First-principles data

crystal & space group & system & functional & remark & result \\
\hline
Rb3Ce2PaS6 & C2/m, #12 & - & r2SCAN+rVV10 & - & net magnetic moment μ 0.33 μB per atom \\
CaMnB4 & Cmmm, #65 & - & r2SCAN & - & maximum integrated spin magnetization within an atomic sphere 2.07 Bohr magnetons \\
Sc2NiAg & Fm-3m, #225 & - & r2SCAN & - & compression modulus 102 GPa \\
CuPdSe4 & P2/c, #13 & - & r2SCAN & - & volume-normalised absorption cross-section of a small spherical particle in water over 400–700 nm 15 μm²/μm³; volume-normalised absorption cross-section of a small spherical particle in water over 700–1350 nm 5.4 μm²/μm³ \\
Rb2OsCl6 & I4/mmm, #139 & - & r2SCAN+rVV10 & - & shortest Os–Cl distance 2.31 angstrom; shortest Rb–Cl distance 3.44 angstrom \\
SrAuZn2Si & Imm2 & - & r2SCAN & - & Fermi-level density of states 0.32 per eV per atom \\
lithium hexafluoroiridate(IV) (Li2IrF6) & P4_2/mnm, #136 & - & r2SCAN & - & per-atom electron population of the occupied Ir(5d) states 6.4; DOS-weighted average of E − E_VBM over occupied Ir 5d states -3.38 eV; per-atom electron population of the occupied F(2p) states 5.6; DOS-weighted average of E − E_VBM over occupied F 2p states -4.71 eV \\
Hf2ZrFeCu2Al3 & Amm2, #38 & - & r2SCAN & metallic, and in good metals electrons carry most of the heat & bulk modulus divided by modulus of rigidity 2.02; longitudinal speed of sound 5.20 km s⁻¹; sound velocity vT (shear mode) 2.84 km s⁻¹; mean sound velocity vm 3.17 km s⁻¹; characteristic Debye temperature Θ 373 K; minimum lattice contribution to the thermal conductivity 0.95 W m⁻¹ K⁻¹ \\
LaNi2Zn3 & P6/mmm, #191 & - & r2SCAN & - & unscreened free-carrier plasma energy ħω_p 5.15 eV; lowest principal unscreened plasma frequency 3.91 eV; lowest-energy plasmon 12.21 eV; −ε′/ε″ (633 nm) 0.31; percentage of solar radiation absorbed by an opaque slab 36 %; T_vis of a 10 nm film 31 % \\
BaHg2F8 & I422 & - & r2SCAN & - & computed Eg 1.04 eV \\
TlCuScCl6 & C2, #5 & - & r2SCAN+U+rVV10 & - & Cu spin moment magnitude (with SOC) 0.59 Bohr magnetons \\
InZrSeS & R3m & - & r2SCAN & - & ε′(633 nm) 9.4; optical dielectric constant (imaginary part, 633 nm) 4.1 \\
CaLa4Ru2 & P2_1/m, #11 & - & r2SCAN & - & average Bader volume per Ca atom 20.3 Å³; average Bader volume per La atom 32.6 Å³; average Bader volume per Ru atom 36.0 Å³ \\
SrCa2Ti2O7 & I4/mmm, #139 & - & r2SCAN shifted to the HSE06 gap & - & no(589 nm) 2.17; RI at 589 nm (along c) 2.22 \\
TaPdAu & Imm2 & - & r2SCAN & - & elastic shear modulus 84.1 GPa; tensile modulus 224 GPa; Poisson's ratio ν 0.33; ρ 16.5 g/cc; bulk modulus under hydrostatic loading 218 GPa; universal anisotropy 1.2 \\
CoInTiSe3 & P2_1/m, #11 & - & r2SCAN & - & DOS-weighted average of E − E_VBM over occupied Ti 3d states -2.50 eV; per-atom electron population of the occupied Se(4p) states 4.6; DOS-weighted average of E − E_VBM over occupied Se 4p states -3.38 eV \\
Co2NbSe3 & P2_1/m, #11 & - & r2SCAN+rVV10 & - & per-atom electron population of the occupied Co(3d) states 7.7; DOS-weighted average of E − EF over occupied Co 3d states -2.63 eV; per-atom electron population of the occupied Nb(4d) states 4.2; DOS-weighted average of E − EF over occupied Nb 4d states -3.48 eV; per-atom electron population of the occupied Se(4p) states 4.5; DOS-weighted average of E − EF over occupied Se 4p states -4.13 eV \\
Ca5Zn & P4/mmm, #123 & - & r2SCAN & - & shortest Ca–Zn distance 3.20 angstrom; minimum Ca–Ca interatomic distance 3.48 angstrom \\
GdBiO2Br2 & P4mm & 155Gd Mössbauer spectrum & r2SCAN+rVV10 & - & isomer shift δ at the Gd site referred to a source embedded in SmPd3 0.52 mm/s; Gd quadrupole coupling constant 5.67 mm/s; electric field gradient Vzz at Gd 12.9 ×10²¹ V/m²; Gd-site field-gradient asymmetry parameter 0.00 \\
K2SiN2 & Ibam & - & r2SCAN & - & volume 16.5 Å³/atom \\
C16H16BLiO20 & I-4, #82 & - & r2SCAN with spin–orbit coupling & - & magnitude of the valence-band spin splitting 0.00 meV; energy separation of the spin-split conduction bands 0.00 meV \\
magnesium selenate (MgSeO4) & I-4, #82 & - & r2SCAN & - & convex hull distance ΔE_hull 74 meV/atom; cohesive energy per atom 4.09 eV per atom; ρ 2.50 g/cc \\
TiTaMnFe & P4mm, #99 & - & r2SCAN & - & computed Eg 0.00 eV \\
Rb2Ag2SrBr6 & C2/m & - & r2SCAN+rVV10 & - & electron effective mass at 12° from the a axis 0.37 m₀; electron effective mass along b 0.38 m₀; electron effective mass along a direction 12° from the reciprocal axis c* 0.49 m₀ \\
Cu3Ni4ZrO12 & Im-3, #204 & - & r2SCAN+U & - & N_3d(EF) of Cu in states/(eV·Cu atom) 0.13; N_3d(EF) of Ni in states/(eV·Ni atom) 0.18; N_4d(EF) of Zr in states/(eV·Zr atom) 0.023; N_2p(EF) of O in states/(eV·O atom) 0.18 \\
Nb2NiRh2 & C2/m, #12 & - & r2SCAN & - & ρ × λ (worst axis) 11.6 ×10⁻¹⁶ Ω m² \\
Mg6HfS8 & Fm-3m & - & r2SCAN & - & elastic shear modulus 46.9 GPa; tensile modulus 115 GPa; Poisson's ratio ν 0.22; ρ 3.40 g/cc; bulk modulus under hydrostatic loading 68.5 GPa; universal anisotropy 0.02 \\
C14H14Cl2N2O4Zn & C2/c, #15 & - & HSE06 & - & computed minimum direct energy gap 4.63 eV; computed Eg (with SOC) 4.07 eV \\
CuSnVS4 & Imma, #74 & - & r2SCAN & - & per-atom electron population of the occupied Cu(3d) states 9.7; DOS-weighted average of E − EF over occupied Cu 3d states -1.87 eV; per-atom electron population of the occupied Sn(5s) states 1.2; DOS-weighted average of E − EF over occupied Sn 5s states -8.25 eV; per-atom electron population of the occupied Sn(5p) states 1.9; per-atom electron population of the occupied V(3d) states 3.6 \\
C8H8N4O2 & P-1, #2 & - & r2SCAN+rVV10 & - & shortest H–O distance 1.00 angstrom; shortest H–N distance 1.02 angstrom; shortest C–H distance 1.08 angstrom; shortest C–O distance 1.25 angstrom; shortest C–N distance 1.31 angstrom; minimum C–C interatomic distance 1.38 angstrom \\
TlGeF5 & C2/c & - & r2SCAN & - & per-atom electron population of the occupied Tl(6s) states 1.9; DOS-weighted average of E − E_VBM over occupied Tl 6s states -1.19 eV; per-atom electron population of the occupied Tl(6p) states 0.4; DOS-weighted average of E − E_VBM over occupied Tl 6p states -3.32 eV; per-atom electron population of the occupied Ge(4s) states 0.5; DOS-weighted average of E − E_VBM over occupied Ge 4s states -8.09 eV \\
La6RhGe2 & P-62m, #189 & - & r2SCAN & - & shortest La–Rh distance 2.98 angstrom; shortest La–Ge distance 3.17 angstrom \\